[r²SCAN] Tm3Cu4Si4 (Immm): elastic stiffness constant C44 = 83.5 GPa, elastic stiffness constant C55 = 85.1 GPa, elastic stiffness constant C66 = 106 GPa
[r²SCAN] RuMo2Se4 (P-1): elastic stiffness constant C44 = 17.7 GPa, elastic stiffness constant C55 = 20.2 GPa, elastic stiffness constant C66 = 21.3 GPa, elastic stiffness constant C14 = 1.8 GPa, elastic stiffness constant C15 = 2.0 GPa, elastic stiffness constant C16 = -2.0 GPa
[r²SCAN] VWPd4 (P4/mmm): elastic stiffness constant C11 = 362 GPa, elastic stiffness constant C12 = 86.8 GPa, elastic stiffness constant C13 = 147 GPa, elastic stiffness constant C33 = 294 GPa, elastic stiffness constant C44 = 102 GPa, elastic stiffness constant C66 = 40.4 GPa
[r²SCAN] MnPtZn2 (Pmmn): elastic stiffness constant C11 = 254 GPa, elastic stiffness constant C12 = 97.3 GPa, elastic stiffness constant C13 = 82.3 GPa, elastic stiffness constant C22 = 231 GPa, elastic stiffness constant C23 = 112 GPa, elastic stiffness constant C33 = 200 GPa